DFT results

RPBE gives the (110) surface of Ni7Zn6Ge2 [Fd-3m] (remark: on the Ni3Zn3Ge side of (110), O next to Zn, H to Ni) an E_a(H₂O(g) dissociative adsorption, RPBE) of 0.68 eV, an activation barrier E_a for H₂O(ads) dissociation calculated with the RPBE functional of 0.85 eV and a RPBE transition-state energy for H₂O dissociation of 0.68 eV.

RPBE gives the Ba₂Pt(0001) surface [R-3m, rhombohedral] (remark: on (0001), with the saddle 0.01 eV below the gas) an E_a(H₂O(g) dissociative adsorption, RPBE) of 0.00 eV.

RPBE gives the B2 RuGa(110) surface [Pm-3m, cubic] (remark: on (110), next to Ru) an E_a(H₂O(g) dissociative adsorption, RPBE) of 0.73 eV, an activation barrier E_a for H₂O(ads) dissociation calculated with the RPBE functional of 0.87 eV, a RPBE transition-state energy for H₂O dissociation of 0.73 eV and a dissociative chemisorption energy of H₂O with fragments on neighbouring sites at the RPBE level of 0.13 eV.